Computed values

SnGe [R$\bar{3}$m] by DFT (PBEsol) (remark: doubtful) -> density of states within about 0.4 eV of the Fermi level 0.068 states/eV per atom